First-principles data

Task: estimate the PBEsol result for trigonal Mo4SSe5Te2 [P3m1, trigonal] (P3m1 order with 12% unlike pairs) (remark: doubtful: the gap is so narrow that the bands may be inverted).
Answer: hole conductivity effective mass (directional harmonic mean) 0.988 mₑ

Task: estimate the PET-OMat-S (machine-learned potential) result for hexagonal MoTiN2 [P-6, hexagonal] (+0.8% biaxial strain in the (0001) plane).
Answer: volume per atom 10.7 A^3/atom

Q: What does PBEsol give for tetragonal NbAlO4 [P-4m2, tetragonal] (remark: doubtful)?
A: The hole conductivity effective mass (directional harmonic mean) is 1.047 mₑ.

Task: estimate the PBE result for tetragonal ordered W0.75Mo0.25O3 [P4/mmm, tetragonal] (-3% uniaxial strain along [001], other dimensions held) (remark: doubtful: the gap is so narrow that the bands may be crossed or inverted).
Answer: calculated minimum direct band gap 0.139 eV

Q: What does PBEsol give for La-123 (Cu3LaBa2O7) (+3% biaxial strain in the (001) plane) (remark: doubtful)?
A: The density of states N(E) averaged over approximately E_F ± 0.4 eV is 0.416 states/eV per atom and the elastic strain energy is 18.27 meV per atom.

Task: estimate the r2SCAN result for Ga2AlSb3 [Cc].
Answer: volume per atom 29.1 A^3/atom

Task: estimate the PBEsol+D3 result for hexagonal ZnSe (+2.4% biaxial strain in the (10-10) plane, other dimensions held).
Answer: wavenumber of the lowest-lying optical phonon at the Brillouin zone centre (negative if imaginary) 47.44 cm-1

Task: estimate the PBEsol result for rhombohedral MoHfLi2O6 [R3, rhombohedral] (-1.6% biaxial strain in the (0001) plane).
Answer: volume per atom 10.8 A^3/atom

Task: estimate the r2SCAN result for orthorhombic SnPbF4 [C222_1, orthorhombic] (-1% biaxial strain in the (010) plane).
Answer: volume per atom 17.2 A^3/atom

Q: What does PBEsol give for tetragonal ZrGeO4 [P-4m2, tetragonal] (on the lattice of ZrNbO4)?
A: The mean nearest-neighbour distance is 1.995 Å and the ⟨d⟩ from the Ge site to its 8 NNs is 2.179 Å.

Q: What does r2SCANh give for rhombohedral AlScGa2O6 [R3, rhombohedral] (R3 order with 75% unlike pairs)?
A: The calculated band gap is 5.62 eV.

Q: What does PBE give for Al2NP [P3m1] (+1.2% uniaxial strain along [1-100])?
A: The volume per atom is 15.3 A^3/atom.